DFT results

A surface Si atom (bonded to 3 Si, and to Ta of the adsorbate; 0.2 Å below the adsorbate-free surface's top heavy atom) beside intact adsorbed Ta(NtBu)(NEt2)3 on bare Si(100), with buckled dimers (p(2×2)) (coverage 0.42 per nm²) was studied in r2SCAN on r2SCAN+rVV10 geometries (remark: at best metastable, as a reacted form is lower), where its ground-state Bader charge of Si equals -0.07 e and its Bader charge on Si in the core-hole state, including the charge of the hole equals -1.34 e.